formula & case & theory & remark & result \\
\hline
bare C54-TiSi2(001) & tricarbonyl(trimethylenemethane)ruthenium adsorbed on a full inhibitor layer of butanal (bound by butanal → C4H7O* + H*; 3.8 per nm²), 1.57 nm² cell & r2SCAN+rVV10 & the inhibitors move aside, over an unknown barrier; the slab has a lower form & minimum interatomic distance between H of the adsorbed molecule and O of the inhibitor layer 2.26 angstrom; precursor Ru height relative to the top of the undisturbed layer (highest heavy atom) 0.5 angstrom; sum of the Bader net atomic charges over the adsorbed molecule -0.03 e \\
non-crystalline SiO$_{2}$ with 4.1 surface OH groups per square nanometer & bis(cyclopentadienyl)ruthenium adsorbed on a full inhibitor layer of trimethoxy(propyl)silane (bound by Si(nPr)(OMe)3 + H* → SiC5H13O2* + CH4O; 2.8 per nm²), 1.45 nm² cell & r2SCAN+rVV10 & one patch of a glass that a learned potential made; the slab has a lower form & minimum interatomic distance between H of the adsorbed molecule and O of the inhibitor layer 2.31 angstrom; precursor Ru height relative to the top of the undisturbed layer (highest heavy atom) 2.0 angstrom; sum of the Bader net atomic charges over the adsorbed molecule 0.01 e \\
non-crystalline HfO$_{2}$ with 6.7 surface OH groups per square nanometer & (cyclopentadienyl)tris(dimethylamido)hafnium adsorbed on a full inhibitor layer of butylphosphonic acid (bound by BuPO3H2 + OH* → PC4H10O3* + H2O; 3.3 per nm²), 1.19 nm² cell & r2SCAN+rVV10 & one patch of a glass that a learned potential made & minimum interatomic distance between H of the adsorbed molecule and O of the inhibitor layer 2.31 angstrom; precursor Hf height relative to the top of the undisturbed layer (highest heavy atom) 2.3 angstrom; sum of the Bader net atomic charges over the adsorbed molecule 0.02 e \\
a-Si$_{3}$N$_{4}$ with 4.3 NH$_{2}$/nm² and 4.3 NH/nm² & tricarbonyl(1,3-cyclohexadiene)ruthenium adsorbed on a full inhibitor layer of acetylacetone (enol) (bound by Hacac + NH2* → C5H7O2* + NH3; 3.4 per nm²), 1.16 nm² cell & r2SCAN+rVV10 & one patch of a glass that a learned potential made; the slab has a lower form & minimum interatomic distance between H of the adsorbed molecule and O of the inhibitor layer 2.38 angstrom; precursor Ru height relative to the top of the undisturbed layer (highest heavy atom) 2.3 angstrom; sum of the Bader net atomic charges over the adsorbed molecule -0.01 e \\
non-crystalline Al$_{2}$O$_{3}$ with 7.2 surface OH groups per square nanometer & bis(ethylbenzene)molybdenum adsorbed on a full inhibitor layer of acetic acid (bound by AcOH + OH* → C2H3O2* + H2O; 5.4 per nm²), less one molecule per cell,, 1.11 nm² cell & r2SCAN+rVV10 & one patch of a glass that a learned potential made; the reference layer relaxed to a lower form; the slab has a lower form & minimum interatomic distance between H of the adsorbed molecule and O of the inhibitor layer 2.25 angstrom; precursor Mo height relative to the top of the undisturbed layer (highest heavy atom) 1.5 angstrom; sum of the Bader net atomic charges over the adsorbed molecule 0.02 e \\